| compound | system | method | remark | result |
|---|---|---|---|---|
| clean Mo(110) | reaction GaMe3 → GaMe2* + Me* (GaMe3 = trimethylgallium) at a full inhibitor layer of (dimethylamino)trimethylsilane (bound by SiMe3(NMe2) → SiC5H14N* + ½ H2; 2.0 per nm²), simulation cell cross-section 1.54 nm² | rev-vdW-DF2//r2SCAN+rVV10 | not checked against measurements; the inhibitors move aside, over an unknown barrier | E(adsorbed products) − E(separated reactants) -1.60 eV |
| amorphous Si3N4 with 4.3 NH2 and 4.3 NH per nm² | reaction imidazole → N2C3H3* + H* (by N-H scission, opening one of the surface's Si-N bonds), 1.16 nm² cell | HSE06-D3(BJ)//r2SCAN+rVV10 | not checked against measurements; its edge-sharing tetrahedra may be unusually reactive; one patch of a glass that a learned potential made; the slab has a lower form | reaction energy from the separated reactants to the adsorbed products, with the surface annealed -0.77 eV |
| clean W(110) | reaction HfCp(NMe2)3 → C11H22HfN3* + H* (by C-H scission; HfCp(NMe2)3 = (cyclopentadienyl)tris(dimethylamido)hafnium), simulation cell cross-section 1.13 nm² | RPBE//r2SCAN+rVV10 | not checked against measurements | E(adsorbed products) − E(separated reactants) -0.25 eV |
| reaction TiI* → Ti* + I* on Si/Ti-terminated C54-TiSi2(131) (axes a < b < c) | - | RPBE//rev-vdW-DF2 | this method puts whole depositions too far uphill | energy change of the surface reaction, each species adsorbed on its own 0.69 eV |
| reaction SiCl2N(CH3)2* → SiClN(CH3)2* + Cl* on Si-terminated ZrSi2(021) (axes c < a < b) | - | optB88-vdW//rev-vdW-DF2 | not checked against measurements | energy change of the surface reaction, each species adsorbed on its own -0.50 eV |
| a-Al₂O₃ with an OH site density of 7.2 sites/nm² | reaction Ta(NMe2)5 → Ta(NMe2)4* + NMe2* (Ta(NMe2)5 = pentakis(dimethylamido)tantalum), simulation cell cross-section 1.11 nm² | rev-vdW-DF2//r2SCAN+rVV10 | not checked against measurements; one patch of a glass that a learned potential made; other bonds change too; the slab has a lower form | reaction energy from the separated reactants to the adsorbed products, with the surface annealed -1.74 eV |
| the reaction Ta(CH3)* + H* → Ta* + CH4* on Si-terminated TaSi2(10-12) | - | RPBE//rev-vdW-DF2 | this method puts whole depositions too far uphill | energy change of the surface reaction, each species adsorbed on its own 0.48 eV |
| the reaction cyclo[C(CH2CH3)(SiH2)CHCHCHCH]* → (EtCp)* + SiH2* on Ni-terminated δ-Ni2Si(100) (axes b < a < c) | - | r2SCAN+rVV10//rev-vdW-DF2 | not checked against measurements | energy change of the surface reaction, each species adsorbed on its own -0.13 eV |
| CH₂N* → CH₂* + N* on Si-terminated TiSi(210) (b < c < a) | - | rev-vdW-DF2 | not checked against measurements | energy change of the surface reaction, each species adsorbed on its own -0.38 eV |
| MoN(CO)₃* dissociation to Mo(CO)₃* and N* on β-Mo₂N(001) (Mo/N termination) | - | rev-vdW-DF2 | this method puts whole depositions too far uphill | energy change of the surface reaction, each species adsorbed on its own -0.26 eV |
| elementary step SiI₃OC(CH₃)(CHC(CH₃)(O))* → SiI₂OC(CH₃)(CHC(CH₃)(O))* + I* over the Ni/Si-terminated NiSi(111) slab | - | RPBE//rev-vdW-DF2 | not checked against measurements; a lower, chelated state may have been missed | energy change of the surface reaction, each species adsorbed on its own -1.62 eV |
| amorphous HfO2 | reaction Hf-O + H2O → Hf-OH + H-O of one molecule with one Hf-O bond, at one 2.21 Å bond picked as typical, with the attacked Hf bonded to 6 O, and the leaving O to 4 Hf at angles of 92°, 97° and 121° to the bond | r2SCAN on r2SCAN+rVV10 geometries | the same calculation in r2SCAN+rVV10 missed its lab check on reaction energies; a learned potential made the glass; other bonds change too; the search is unsure in glasses with a metal | ΔE_rxn (vs. free molecule + empty glass, negative = favourable) 1.33 eV |
| reaction CH₃CH* + O* → CH₂CH* + OH* on the Rh(111) surface | - | optB88-vdW//rev-vdW-DF2 | not checked against measurements | energy change of the surface reaction, each species adsorbed on its own 0.24 eV |
| reaction chain-C6* → 2 CCC* on Al/Sc-terminated Al3Sc(111) | chain-C6: a chain of bare carbon atoms | r2SCAN+rVV10//rev-vdW-DF2 | not checked against measurements | energy change of the surface reaction, each species adsorbed on its own -0.10 eV |
| amorphous TiO2 with 4.1 OH per nm² | reaction O-H* + Ru(EtCp)2 → O-Ru(EtCp)* + EtCpH (Ru(EtCp)2 = bis(ethylcyclopentadienyl)ruthenium) at a full inhibitor layer of acetic acid (bound by AcOH + OH* → C2H3O2* + H2O; 4.1 per nm²), less one molecule per cell,, 1.46 nm² cell | r2SCAN+rVV10 | not checked against measurements; one patch of a glass that a learned potential made | E(adsorbed products) − E(separated reactants) -0.28 eV |
| the reaction Si(CH3)(OC(CF3)(CHC(CF3)(O)))* → hfac* + SiCH3* on Ru(0001) | hfac: hexafluoroacetylacetonate | RPBE//rev-vdW-DF2 | not checked against measurements | energy change of the surface reaction, each species adsorbed on its own -0.17 eV |
| dissociation of adsorbed CH₃CH₂CH₂ into adsorbed CH₃CHCH₂ and H on Ir(211) | - | RPBE//rev-vdW-DF2 | not checked against measurements | energy change of the surface reaction, each species adsorbed on its own -0.59 eV |
| SiCl₂I(ads) → SiCl₂(ads) + I(ads) on Si-terminated NbSi₂(101̄2) | - | optB88-vdW//rev-vdW-DF2 | not checked against measurements | energy change of the surface reaction, each species adsorbed on its own -0.40 eV |
| the reaction cyclo[C(CH2CH3)(SiH)CHCHCHCH]* → cyclo[C(CH2CH3)(Si)CHCHCHCH]* + H* on Ru/Si-terminated CsCl-type RuSi(110) | - | r2SCAN+rVV10//rev-vdW-DF2 | not checked against measurements | energy change of the surface reaction, each species adsorbed on its own 0.34 eV |
| methylated amorphous SiO₂ as a model for SiOCH, with 2.8 Si–CH₃ nm⁻² and 1.4 OH nm⁻² | reaction O-H* + Ru(cymene)(chd) → O-Ru(cymene)(chd·H)* (Ru(cymene)(chd) = (1,3-cyclohexadiene)(p-cymene)ruthenium) at a full inhibitor layer of acetic acid (bound by AcOH + OH* → C2H3O2* + H2O; 0.7 per nm²), simulation cell cross-section 1.45 nm² | ωB97M-V//r2SCAN+rVV10 | not checked against measurements; one patch of a glass that a learned potential made; the slab may have a lower form | E(adsorbed products) − E(separated reactants) -0.42 eV |
| hydroxylated monoclinic ZrO2(-111), with 4.5 bridging OH per nm² | reaction O-H* + RuO4 → O-RuO3(OH)*, 1.33 nm² cell | r2SCAN+rVV10 | not checked against measurements; other bonds change too | E(adsorbed products) − E(separated reactants) -1.24 eV |
| TiN (100), bare | reaction [C4H10N]* + MoO2Cl2 → Cl* + [C4H10N]MoO2Cl* at a full inhibitor layer of butylamine (bound by BuNH2 → C4H10N* + ½ H2; 5.6 per nm²), simulation cell cross-section 1.78 nm² | rev-vdW-DF2//r2SCAN+rVV10 | not checked against measurements | E(adsorbed products) − E(separated reactants) -3.12 eV; ΔEr for non-interacting reactants going to non-interacting products 0.14 eV |
| dissociation of adsorbed CH₃CH(CH₃)N into adsorbed CH₃C(CH₃)N and H on Cu(111) | - | optB88-vdW//rev-vdW-DF2 | not checked against measurements | energy change of the surface reaction, each species adsorbed on its own 0.02 eV |
| reaction Al(iPr-amd)I* → AlI* + iPr-amd* on Al/Ni-terminated NiAl(110) | iPr-amd: N,N'-diisopropylacetamidinate | r2SCAN+rVV10//rev-vdW-DF2 | this method puts whole depositions too far uphill; a bond is so stretched that an adsorbate may be little more than its pieces | energy change of the surface reaction, each species adsorbed on its own 0.85 eV |
| otherwise Cl-terminated Si(001)-(2×1) with rebonded SB steps | reaction Cl* + H* → HCl(g) (recombinative desorption) at two neighbouring rebonded atoms at a step's foot (Si-Cl and Ge-H), periodic surface cell, 4.73 nm² | rev-vdW-DF2//r2SCAN+rVV10 | not checked against measurements | energy change of reaction, final state = separated products 2.69 eV; reaction energy to the adsorbed products, before desorption 1.98 eV; desorption energy of the gaseous product 0.70 eV |
| Ta(HBr)NBr₃* → TaNBr₃* + HBr* on the N-terminated ε-TaN(101̄1) surface | - | r2SCAN+rVV10//rev-vdW-DF2 | this method puts whole depositions too far uphill | energy change of the surface reaction, each species adsorbed on its own -1.00 eV |
| fragmentation of adsorbed C₂H₅ into CH₃ and CH₂ adspecies on Si-terminated t-MoSi₂(112) | - | RPBE//rev-vdW-DF2 | not checked against measurements | energy change of the surface reaction, each species adsorbed on its own 0.09 eV |
| CH₃CH(CH₃)NCH(ads) → CH₃C(CH₃)NCH(ads) + H(ads) on Si-terminated CoSi₂(111) | - | optB88-vdW//rev-vdW-DF2 | not checked against measurements | energy change of the surface reaction, each species adsorbed on its own 0.39 eV |
| clean Pt(111) | reaction RuCp2 → C10H9Ru* + H* (by C-H scission; RuCp2 = bis(cyclopentadienyl)ruthenium), simulation cell cross-section 1.07 nm² | RPBE//r2SCAN+rVV10 | not checked against measurements; its electronic state is in doubt | E(adsorbed products) − E(separated reactants) 1.15 eV |
| splitting of the BN adsorbate into boron and nitrogen adatoms on the silicon-terminated (011) face of PtSi (unit-cell edges b < a < c) | - | RPBE//rev-vdW-DF2 | not checked against measurements; the surface itself rearranges | energy change of the surface reaction, each species adsorbed on its own 2.18 eV |
| otherwise clean Si0.75Ge0.25(001)-2×1, strained to the lattice of Si (−1.0%) | reaction Cl* + H* → HCl(g) (recombinative desorption) at neighbouring atoms of two dimers in one row (Si-Cl and Ge-H), 2.36 nm² cell | RPBE//r2SCAN+rVV10 | not checked against measurements; one random arrangement of the alloy | energy change of reaction, final state = separated products 1.51 eV |
| splitting of chemisorbed WF₂ into adsorbed WF and a fluorine adatom on Si-terminated WSi₂(112) with the tetragonal structure | - | optB88-vdW//rev-vdW-DF2 | this method puts whole depositions too far uphill | energy change of the surface reaction, each species adsorbed on its own -1.30 eV |